Computed values

Sr3Ga3SbSi2O14 in P321, #150, electron carriers by r²SCAN + SOC → (S²σ/τ)_max at T = 300 K 2.7 ×10¹⁰ W/(m K² s), (S²σ/τ)_max at T = 600 K 7.4 ×10¹⁰ W/(m K² s), (S²σ/τ)_max at T = 900 K 13 ×10¹⁰ W/(m K² s)
Zr2Pt2InSb in I-42d, #122 by HSE06 + SOC → S_undoped(600 K) with DOS scattering 62 uV/K, S_undoped(900 K) with DOS scattering -67 uV/K